Simulation summary

crystal & symmetry & functional & remark & formation enthalpy [eV/atom] \\
\hline
Sn2GeSi9 & P3m1 & PET-MAD-S 1.6 (machine-learned potential) & - & 0.11 \\
Zn$_{2}$Sn$_{3}$Mg$_{3}$O$_{8}$ & P4mm & DFT-r2SCAN & - & -1.79 \\
GaAuZr & F$\bar{4}$3m & DFT-PBEsol & - & -0.59 \\
ZrRu3B & Pm-3m & DFT-r2SCAN & - & -0.50 \\
AgSi & P2$_{1}$/m & r2SCAN-L & doubtful: it includes the strain energy of another functional's geometry & 0.35 \\
YScN$_{2}$ & P4/nmm & DFT-PBEsol & - & -1.93 \\
Al$_{6}$GaAs$_{5}$Sb$_{2}$ & R3m & SCAN+rVV10 & doubtful: it includes the strain energy of another functional's geometry & -0.40 \\
Sn$_{2}$SiGeSe$_{6}$ & R3 & MACE-MPA-0 (machine-learned potential) & - & -0.23 \\
CdFrCl$_{3}$ & Pm$\bar{3}$m & LAK & - & -1.88 \\
Ge$_{6}$MoWCo$_{4}$ & I4/mmm & DFT-HSE06 & - & 0.35 \\
NiRuV & P$\bar{6}$m2 & vdW-DF & - & -0.10 \\
SnAl$_{2}$Pd$_{9}$ & P$\bar{3}$m1 & TM & - & -0.57 \\
Ru$_{2}$MoNb$_{3}$ & Cmmm & DFT-HSE06 & - & -0.38 \\
Zn$_{2}$Ca$_{2}$SiAs & P$\bar{6}$m2 & WC & doubtful: it includes the strain energy of another functional's geometry & -0.56 \\
Co$_{2}$VTaSb$_{2}$ & P$\bar{4}$m2 & DFT-HSE06 & - & -0.23 \\
NiCoGe$_{4}$ & R$\bar{3}$m & DFT-HSE06 & - & -0.08 \\